According to PBEsol on rescaled r²SCAN geometries, a free-standing 0.19 nm thick (100) film of Rh (Fm-3m) (1 atomic layer) has a highest atom-resolved magnetic moment of 1.32 μB and a summed site magnetic moments Σm_i per 1-atom cell of 1.32 μB.